Simulation summary

Cd2KRbCl6 (space group P4/mmm) / PBE+D3 (remark: doubtful: it includes the strain energy of another functional's geometry) / enthalpy of mixing ΔH_mix from the Pm-3m end members RbCdCl3 and KCdCl3: -0.065 meV per atom
Ni2La2Mg (space group P4/mbm) / GGA-PBEsol / density of states N(E) averaged over approximately EF ± 0.4 eV: 0.729 states/eV per atom
BiSb3Se4Te2 (space group Pm), freestanding sheet, 2-layer slab / PBEsol+D3 / electron affinity (EA): 4.73 eV
(010) ZnMgO2 surface (space group Cm), 6.5 Å thick / PBE0@PBE / ionization energy: 7.58 eV
Ge3C5 (space group P-43m), arsenic-for-germanium substitution (As_Ge), substitution level 1/24 / PET-OMAD-S (machine-learned potential) / substitution energy E_sub: 0.80 eV
BiCu4P3S4 (space group Pm) / GGA-PBE / density of states N(E) averaged over approximately EF ± 0.4 eV: 0.147 states/eV per atom
In4CdZnO8 (space group F-43m) / MACE-MPA-0+D3(BJ) (machine-learned potential) / bulk modulus B: 137 GPa
(001) AlInO3 surface (space group C2/m), 11.7 Å thick / PBEsol+D3(BJ) / ionization energy: 6.39 eV